{"formula": "amorphous SiO2 with 4.1 OH per nm²", "case": "reaction [C6H4N3]* + MoCl5 → Cl* + [C6H4N3]MoCl4 at a full inhibitor layer of benzotriazole (bound by benzotriazole + OH* → C6H4N3* + H2O; 2.1 per nm²), 1.45 nm² cell, gas at 10 Pa", "xc": "transition-state theory on rev-vdW-DF2//r2SCAN+rVV10", "remark": "not checked against measurements; from a constrained structure, not a true saddle; one patch of a glass that a learned potential made; the slab has a lower form; with estimated vibrations", "log10 of the net turnover frequency in s⁻¹ at 250 °C, neglecting competing reactions": -12.1, "log10 of the net turnover frequency in s⁻¹ at 400 °C, neglecting competing reactions": -9.6, "log10 of the net turnover frequency in s⁻¹ at 550 °C, neglecting competing reactions": -8.0}